Calculated properties

| Formula | Space group | Theory | Result |
|---|---|---|---|
| lanthanum platinum antimonide (LaPtSb) | F-43m | r2SCAN+rVV10 | magnetization M 0.0 Bohr magnetons per atom |
| barium cobalt oxide (Ba<sub>2</sub>CoO<sub>3</sub>) | C2/m | r2SCAN+U | formation energy -2.3 eV per atom |